Computed values

Within r²SCAN with independent particles and r²SCANh's gap, at long wavelengths, Rb2Ti4O9 (rubidium tetratitanate) (space group C2/m, #12) (gap: own, wavelength: 589, thickness: 500) is found to have a static refractive index in the independent-particle approximation of 2.03 and a long-wavelength birefringence in the independent-particle approximation of 0.094.